First-principles data

Compound	Symmetry	Case	Functional	Remark	Result
GaAl4P2As3	#160	+3.6% shear deformation between [11-20] and [0001]	PBEsol	-	calculated electronic band gap 1.01 eV
BaSr2Ti3O9	#123	-	GLLB-SC	-	calculated lowest direct bandgap 4.070 eV
Li3PdGa2Al3	P-62m	-	PBEsol	without LO-TO splitting	highest optical phonon frequency at Γ 380 1/cm
YAg5	#12	-	PBEsol	doubtful: it relaxed to a cell whose proportions differ from the given one's by over 8%	E_form -0.13 eV atom⁻¹